Computed values

Task: estimate the RPBE//r²SCAN+rVV10 result for an inhibitor layer of phenol (bound by phenol → C6H5O* + ½ H2) on bare Cu(111) (1.48 nm² cell) (remark: r2SCAN+rVV10 missed its lab check on layers' densities and losses; the full layer is bonded otherwise than a lone molecule).
Answer: saturation coverage (until sites run out or further molecules gain over 0.5 eV less than the first) 4.7 molecules per nm²

Q: What does DD-RSH-CAM give for Co at the Be position (Co_Be) in wurtzite beryllium oxide (remark: less sure for a partly filled d or f shell; the carriers may be the host's own; a charge may not be stable; the host's gap may be too wide; this method missed its lab check)?
A: The transition level above valence band (+2/+1) is 0.76 eV and the transition level below conduction band (+2/+1) is 10.92 eV.